First-principles data

crystal, symmetry, system, lab value, method, remark, result
BeHg2Cd2S5, Imm2, -, -, LAK, doubtful: it includes the strain energy of another functional's geometry, energy of formation -0.6 eV per atom
h-BN, P63/mmc, +1.2% shear strain between [11-20] and [0001], "unstrained BN (hexagonal (h-BN), P63/mmc): band gap 5.8 eV (reflection)", QSGW, "doubtful: the step to a band edge, which was taken from another method's bands, may not hold here", calculated band gap 6.8 eV
monoclinic Ca₂Sr₂BaTe₅, C2/m, -, -, PBEsol, -, density 4.867 g/cm³; mean distance to the nearest neighbour 3.221 Å; lattice constant a 15.36 Å; lattice constant b 4.638 Å; lattice constant c 11.36 Å; β of the conventional cell 119.6 °
orthorhombic Zr₂NbC, Cmcm, -, -, HSE06, -, energy of formation -0.2 eV per atom